Simulation summary

## P substituted for Si at the (211) twin boundary of C11b-type MoSi2, one solute atom per 0.85 nm²
GGA-PBEsol results
remark: not checked against measurements
Rice-Wang change in the work of separation per solute atom (negative if embrittling) (solute at its most stable site on either fracture surface): -0.70 eV

## TaBr5 bound to hydroxylated α-Al2O3(0001), areal density of bridging OH 15.3/nm², coverage 0.73 per nm², intact
r²SCAN+rVV10 results
remark: not checked against measurements; at best metastable, as a reacted form is lower in r2SCAN+rVV10; a bond of the surface opens
adsorption energy (negative if bound): -1.22 eV

## layered hexagonal (held flat) AlN with Ca on 8.33% of the cation sites and Zr on 8.33% of the cation sites, stress-free, one quasi-random Al40Ca4Zr4N48 cell
r²SCAN+rVV10 results
remark: not checked against measurements
energy relative to the wurtzite phase: 194.9 meV per formula unit

## prereaction complex for gas-phase formation of RuH(CH2CHCHCH2)Cl(CO)2 from Ru(CH2CHCHCH2)(CO)2 and HCl by oxidative addition (OA), singlet
ωB97X-D3(BJ) results
Cl-H distance (bond that the reaction breaks): 1.28 Å
Cl-H Mayer bond order (bond that the reaction breaks): 0.95
Ru-Cl distance (bond that the reaction forms): 2.56 Å
Ru-Cl Mayer bond order (bond that the reaction forms): 0.34
Ru-H distance (bond that the reaction forms): 3.09 Å
Ru-H Mayer bond order (bond that the reaction forms): 0.00

## LaNiIn [P-62m], r2SCAN structure
r²SCAN + Boltzmann transport with a constant mean free path results
remark: this method missed its lab check; so anisotropic that a polycrystal's value can lie far from the mean
ordinary weak-field Hall coefficient at 295 K (negative if electron-like) (field along a): 1.42 ×10⁻¹⁰ m³/C
ordinary weak-field Hall coefficient at 295 K (negative if electron-like) (field along c): 6.36 ×10⁻¹⁰ m³/C
ordinary weak-field Hall coefficient at 295 K (negative if electron-like) (averaged over directions): 3.07 ×10⁻¹⁰ m³/C

## amorphous SiO2 with 4.1×10¹⁴ OH/cm², reaction O-H* + MoO2Cl2 → O-MoO2Cl* + HCl at a full inhibitor layer of (diethylamino)trimethylsilane (bound by SiMe3(NEt2) + H* → SiC3H9* + C4H11N; 2.8 per nm²), 1.45 nm² cell, gas at 10 Pa
transition-state theory on optB88-vdW//r²SCAN+rVV10 results
remark: not checked against measurements; one patch of a glass that a learned potential made; the slab has a lower form; with estimated vibrations
Arrhenius activation energy of the reaction from the adsorbed state (400 °C): 1.18 eV
log10 of the rate constant of the reaction from the adsorbed state in s⁻¹ (400 °C): 2.6
log10 of the reverse rate constant in s⁻¹ (400 °C): 7.9
log10 of the reaction probability per collision (400 °C): -10.4

## IrAl [Pm-3m], free-standing (110) slab, 0.64 nm thick,, 3 atomic layers, with 7.9 F atoms/nm² adsorbed in an ordered layer on the top face
r²SCAN results
relaxed interlayer spacing (layers 1 and 2 from the top): 2.129 Å
relaxed interlayer spacing (layers 2 and 3 from the top): 2.097 Å

## gas-phase dissociative ionization e⁻ + MeOCH2CH2OMe → CH3OCH2CH2OCH2 + H⁺ + 2 e⁻, parent molecule: 1,2-dimethoxyethane
B2GP-PLYP-D3(BJ)//ωB97X-D3(BJ) results
remark: this method's mean absolute error is over its lab check's limit
thermochemical threshold energy at 0 K: 17.58 eV

## free-standing (11-20) film of 3 cation layers cut from hexagonal (P-3m1) La2O3, indexed on a 3.9 × 3.9 × 6.1 Å cell, bare
r²SCAN+rVV10 results
remark: this method missed its lab check
change from the bulk in the spacing between cation layers 1 and 2 (counted from the surface, mean of both faces): -3.3 %

## amorphous In2O3, In atom (bonded to 5 O; 3.88 Å from the defect) at an O vacancy (charge +2; the missing O was bonded to 4 In; nearest metals In at 2.1 Å, In at 2.2 Å, In at 2.9 Å, In at 3.0 Å and In at 3.9 Å)
r²SCAN results
remark: such values missed their lab check, which had only other elements; a learned potential made the glass
quadrupole coupling C_Q of ¹¹⁵In: -252 MHz
field-gradient asymmetry η: 0.43

## titanium nitride (TiN) [Fm-3m], isolated [100] nanowire with a diameter of 0.83 nm, made, 24 atoms per repeat, as Ti12N12, 300 K, current along the wire
RPBE on rescaled r²SCAN geometries results
remark: not checked against measurements
ballistic conductance: 7.98 G₀
ballistic conductance per cross-sectional area: 1.13 ×10¹⁵ S/m²
ratio to the bulk's ballistic conductance per area: 1.03
ratio to the bulk's conductivity (at the same constant relaxation time): 0.891

## regular N atom near the interface of nitrided SiO2 on the polar faces of 4H-SiC, 1.1 Å into the amorphous SiO2 from interface 1, the Si face, (0001), of 4H-SiC against nitrided SiO2, total charge +1, reaction: H in a bond of the channel → H on the interface's N
r²SCAN results
remark: one path at one site in one model; not checked against measurements
forward barrier: 0.46 eV

## monoclinic HfO2 [P21/c], Re on Hf's site, net spin 0 μB at charge -3 and 1 μB at charge -4, in a metastable form at charge -3
HISS results
remark: one charge is never the lowest (negative U); a lower electronic state was found; such values missed their lab check
vertical emission energy if radiative (electron capture at charge -3): 0.50 eV
vertical photoionization energy (electron release from charge -4): 2.64 eV

## the reaction BH3* → BH2* + H* on Mo(110) precovered with 6.2 Br per nm², 1.12 nm² cell
r²SCAN+rVV10//rev-vdW-DF2 results
remark: the same calculation in rev-vdW-DF2 missed its lab check on clean surfaces' barriers
activation barrier from the adsorbed reactant: 0.08 eV
reverse activation barrier from the separately adsorbed products: 0.46 eV
energy of the transition state less that on the clean surface, both relative to the gas: 0.43 eV

## gas-phase reaction Ge(OtBu)4 + NH3 → Ge(NH2)(OtBu)3 + tBuOH
ωB97M-V//PBE0-D3(BJ) results
remark: not checked against measurements
reaction enthalpy at 298 K: 36.2 kJ/mol
Gibbs energy of reaction at 298 K and 1 bar: 20 kJ/mol
Gibbs energy of reaction at 500 K and 1 bar: 6 kJ/mol
Gibbs energy of reaction at 700 K and 1 bar: -9 kJ/mol

## TiC (100) surface, no adsorbates, etch step Cl2(g) → 2 Cl (each on 1 Ti) (Cl2 breaking its Cl-Cl bond), 1.21 nm² cell
r²SCAN+rVV10 results
remark: not checked against measurements
reaction energy (from the separated reactants to the product): -2.67 eV

## amorphous InGaZnO4, O atom (bonded to 1 In and 2 Ga; 3.41 Å from the defect) at an O vacancy holding one H (charge +1; as H on metal; the missing O was bonded to 1 In and 2 Zn; nearest metals Zn at 2.0 Å, In at 2.1 Å, Zn at 2.3 Å, Ga at 2.8 Å and Ga at 3.0 Å)
LAK on r²SCAN geometries results
remark: such values missed their lab check; a learned potential made the glass
quadrupole coupling C_Q of ¹⁷O: 5.11 MHz

## (111) CaF2, reaction Ca* + 2 F* + 2 CH4(g) → Ca vacancy + Ca(CH3)2(g) + 2 HF(g) at a top Ca atom (originally bonded to 7 F), 1.52 nm² cell
ωB97M-V//r²SCAN+rVV10 results
remark: r2SCAN+rVV10 missed its lab check on which materials etch
overall reaction energy per atom removed: 12.06 eV

## β-Si3N4 [P63/m], Au on Si's site, charge +1, spin 1, about C1 symmetry, nucleus: Si with 4 N at 1.69 to 1.77 Å, 3.3 Å from the atom with the most spin
r²SCAN on HSE06 geometries results
net spin on the atom (in its Voronoi cell): 0.008 electrons

## Σ3 (111)[1-10] symmetric tilt grain boundary in diamond-cubic Ge
r²SCAN results
shortest Ge-Ge distance: 2.45 Å

## bare Ir(111) surface, C atom (in C8H13Pt; bonded to 3 H and Pt; one of 2 alike) of the adsorbed product of the step Pt(MeCp)Me3 → Pt(MeCp)Me2* + Me*, coverage 0.98 per nm²
PBEsol ΔSCF on r²SCAN+rVV10 geometries results
remark: not checked against measurements; the product may have lower forms
core-level C 1s binding-energy shift (relative to C bonded to 3 H and Pt in gaseous Pt(MeCp)Me3, after adding the adsorbate-free surface's work function): -0.64 eV

## gaseous SiH(NH2)2⁻, singlet, anion of: diamidohydridosilicon
ωB97X-D3(BJ) results
Si-H distance (center to ligand): 1.542 Å
Si-N distance (center to ligand): 1.828 Å
H-Si-N angle: 95 degrees
N-Si-N angle: 107 degrees

## two-atom system of uncharged Ne and V in free space, lowest electronic state found, relative to the separate atoms
scalar-relativistic CCSD(T) results
remark: not checked against measurements
interaction energy (2.6 Å apart): 0.227 eV

## fourth transition state in the aqueous cleavage of the Si-Si bond of SiH3-SiH3 (a cluster model of silicon) by F⁻ with NH4⁺, 3 further explicit waters, etchant at 1 mol/L, its parts already together, associative path; at this point: H transfer
B3LYP-D4/C-PCM results
Si-Si distance (bond to the leaving group): 4.409 Å
magnitude of the imaginary frequency: 884 cm-1

## an O vacancy near the interface of amorphous Al2O3 on β-Ga2O3(-201), 1.0 Å into the amorphous Al2O3 from interface 2, at a site bonded to 3 Al
TASK results
remark: one site in one model; one charge is only metastable; a lower structure may be missing; the same calculation in HSE06 missed its lab check
transition level above valence band of β-Ga2O3 (+2/+1): 4.42 eV

## stack of amorphous SiO2 on β-Ga2O3(010), interface 1
r²SCAN results
remark: one small model of the interface; the same calculation in HSE06 missed its lab check
valence band offset (VBM of β-Ga2O3 less that of amorphous SiO2): 0.54 eV
conduction band offset (CBM of amorphous SiO2 less that of β-Ga2O3): 2.80 eV

## amorphous In-Ga oxide (In:Ga = 1:5), O atom (bonded to 1 In and 2 Ga; 2.70 Å from the defect) at interstitial H (charge -1; as a hydroxyl; nearest metals Ga at 2.6 Å, Ga at 2.6 Å, Ga at 2.7 Å, Ga at 2.8 Å and Ga at 2.8 Å)
r²SCAN results
remark: such values missed their lab check; a learned potential made the glass; metals trap two of the electrons, and in HSE06 such forms are almost never as stable as charge +1; includes a lasting rearrangement of the glass
quadrupole coupling C_Q of ¹⁷O: 7.01 MHz
field-gradient asymmetry η: 0.19

## Si–C bond scission by water in the low-k SiOCH cluster model Si(OH)F2–CH3 under aqueous conditions, 3 further explicit waters, in pure water, associative path
LC-ωPBE-D3(BJ)/SMD//B3LYP-D4 results
remark: this method missed its lab check
Gibbs energy barrier at 25 °C (largest rise from the reactants or any minimum reached first): 162.3 kJ/mol
log10 of the Eyring rate per bond in s⁻¹ (25 °C, in pure water): -15.6

## dissociation of CClBrI2⁻ into CBrI2 and Cl⁻ in the gas phase
ωB97M-V//ωB97X-D3(BJ) results
remark: not checked against measurements
dissociation energy at 0 K: 1.13 eV

## amorphous In-Ga oxide (In:Ga = 3:1), O atom (neighbours Ga at 2.02 Å (which has 4 O), In at 2.16 Å (5 O), In at 2.22 Å (5 O), In at 2.26 Å (5 O); 2.65 Å from the defect) at an O vacancy (charge +1; the missing O was bonded to 4 In; nearest metals In at 2.2 Å, In at 2.3 Å, In at 2.3 Å, In at 2.4 Å and In at 3.6 Å)
LAK on r²SCAN geometries results
remark: a learned potential made the glass; it may ionize in a larger cell; this form is never the stable one in HSE06
net s spin on the atom (in its PAW sphere): 0.007 electrons
net p spin on the atom (in its PAW sphere): 0.037 electrons

## initially bare NiAl(110), after adsorbing 4.3 I per nm², reaction HI(g) → I(surface) + 1/2 H2(g), 0.92 nm² cell
r²SCAN+rVV10 results
remark: this method missed its lab check
mean reaction energy (from zero up to this coverage): -1.80 eV

## pristine Cu(111), reaction Ru(EtCp)2 → C14H17Ru* + H* (by C-H scission; Ru(EtCp)2 = bis(ethylcyclopentadienyl)ruthenium) at a full inhibitor layer of trichloro(propyl)silane (bound by Si(nPr)Cl3 → SiC3H7Cl2* + Cl*; 2.0 per nm²), less one molecule per cell,, 1.48 nm² cell, gas at 10 Pa
transition-state theory on r²SCAN+rVV10 results
remark: not checked against measurements; an unconfirmed saddle; assumes that the H is carried off; the inhibitors move aside, over an unknown barrier; with estimated vibrations
log10 of the net rate per site in s⁻¹, ignoring competing reactions (150 °C): 0.6
log10 of the net rate per site in s⁻¹, ignoring competing reactions (250 °C): 0.5
log10 of the net rate per site in s⁻¹, ignoring competing reactions (350 °C): 0.4